Calculated properties

Cl8 Np2 Sn1 (C2/m, #12) by r2SCAN+rVV10 -> calculated direct gap Eg^dir 1.77 eV, calculated band-gap energy (incl. SOC) 1.58 eV
Cu2 Ni1 O24 P6 V3 (P1, #1) by HSE06 hybrid DFT -> calculated direct gap Eg^dir 2.33 eV
C7H7FN2S (P2_1/c, #14) by HSE06 hybrid DFT -> calculated direct gap Eg^dir 4.50 eV, calculated band-gap energy (incl. SOC) 4.47 eV
C11H8Br2N4 (Cc, #9) by HSE06 hybrid DFT -> calculated direct gap Eg^dir 2.72 eV, calculated band-gap energy (incl. SOC) 2.72 eV
Cl8 Cs1 K1 Tl2 (I-4, #82) by HSE06 hybrid DFT -> calculated direct gap Eg^dir 3.79 eV, calculated band-gap energy (incl. SOC) 3.77 eV, calculated spin-orbit-corrected direct band-gap energy 3.77 eV
LiNdP4O12 (C2/c) by HSE06 hybrid DFT (remark: 4f levels left out) -> calculated direct gap Eg^dir 8.12 eV
Cr1 Ni3 O16 P4 (Pm, #6) by HSE06 hybrid DFT -> calculated direct gap Eg^dir 0.69 eV
lime (CaO) by HSE06 hybrid DFT -> calculated direct gap Eg^dir 5.73 eV, calculated band-gap energy (incl. SOC) 5.30 eV [lab value: smallest direct gap 6.88 eV (NaCl structure, 2 K, at X), band gap 6.9 eV (direct, optical)]